According to r2SCAN meta-GGA, Zr2FeIn [P4/mmm] has a magnetic moment per atom of 0.23 μB/atom.
At the r2SCAN meta-GGA level, Nb2VFe3 [R-3m] shows a magnetic moment per atom of 0.00 μB/atom.
According to r2SCAN+rVV10, NpCl3 [Cmcm] has a magnetic moment per atom of 0.00 μB/atom.
According to r2SCAN meta-GGA, Y3CoIn3Ge2 [P-62m] has a magnetic moment per atom of 0.00 μB/atom.
At the r2SCAN meta-GGA level, Li4PaNp3S8 [R-3m] shows a magnetic moment per atom of 0.88 μB/atom.
According to r2SCAN+rVV10, CsAgTcCl6 [P-31c] has a magnetic moment per atom of 0.00 μB/atom.
At the r2SCAN meta-GGA level, Ba5Ni2 [C2/c] shows a magnetic moment per atom of 0.00 μB/atom.
According to r2SCAN+U, CaMnGe2O6 [C2/c] has a magnetic moment per atom of 0.00 μB/atom.
At the r2SCAN+U level, Li5Fe5Ti2O12 [C2] shows a magnetic moment per atom of 0.00 μB/atom.
According to r2SCAN+rVV10, K2NaUSe4 [P2/m] has a magnetic moment per atom of 0.00 μB/atom.
According to r2SCAN meta-GGA, Ca3Co4Sn4 [I-43m] has a magnetic moment per atom of 0.00 μB/atom.
At the r2SCAN meta-GGA level, Cr3RuRh4 [I4/mmm] shows a magnetic moment per atom of 0.00 μB/atom.
According to r2SCAN meta-GGA, Ti4Co2In5 [P2/m] has a magnetic moment per atom of 0.00 μB/atom.
At the r2SCAN meta-GGA level, Ca2Ac3NpN6 [P-1] shows a magnetic moment per atom of 0.17 μB/atom.
At the r2SCAN meta-GGA level, Y3PtN [Cmcm] shows a magnetic moment per atom of 0.08 μB/atom.
At the r2SCAN+U level, BaCr2(SeO3)4 [P-1] shows a magnetic moment per atom of 0.00 μB/atom.
According to r2SCAN meta-GGA, Ca2Ag3RuO6 [C2/m] has a magnetic moment per atom of 0.00 μB/atom.
According to r2SCAN+rVV10, C26H24CoN2O12 [P-1] has a magnetic moment per atom of 0.05 μB/atom.
At the r2SCAN meta-GGA level, Fe2Ni9Pd [P4/mmm] shows a magnetic moment per atom of 1.08 μB/atom.
At the r2SCAN+U level, Ba2Fe2Ti4O13 [C2/m] shows a magnetic moment per atom of 0.00 μB/atom.
According to r2SCAN+rVV10, C4H4Mo2N2O6 [Pbca] has a magnetic moment per atom of 0.00 μB/atom.
According to r2SCAN meta-GGA, Ba8Au2Ga [Cm] has a magnetic moment per atom of 0.03 μB/atom.
According to r2SCAN+rVV10, Na2BiSnCl8 [P2/m] has a magnetic moment per atom of 0.00 μB/atom.
According to r2SCAN meta-GGA, KFeZrS3 [Cmcm] has a magnetic moment per atom of 0.50 μB/atom.
At the r2SCAN meta-GGA level, Y13Sc3 [Amm2] shows a magnetic moment per atom of 0.68 μB/atom.
At the r2SCAN+U level, CeCoPa2O8 [P2/m] shows a magnetic moment per atom of 0.00 μB/atom.
At the r2SCAN+U level, Mn3Cr3V2O16 [P1] shows a magnetic moment per atom of 0.71 μB/atom.
At the r2SCAN+U level, BiMnOsO6 [P42nm] shows a magnetic moment per atom of 0.11 μB/atom.
According to r2SCAN+U, Na2LiCrCl6 [R3] has a magnetic moment per atom of 0.30 μB/atom.
According to r2SCAN+U, La2MgCrO6 [P-1] has a magnetic moment per atom of 0.00 μB/atom.
According to r2SCAN+U+rVV10, Ti2I3Cl [Pmn21] has a magnetic moment per atom of 0.00 μB/atom.
At the r2SCAN+U level, RbMn2PuBr8 [P-3] shows a magnetic moment per atom of 1.25 μB/atom.